Simulation summary

formula & space group & method & surface energy σ [J/m2] \\
\hline
Pt$_7$In(331) slab & Fm$\bar{3}$m & DFT (r2SCAN) & 1.7 \\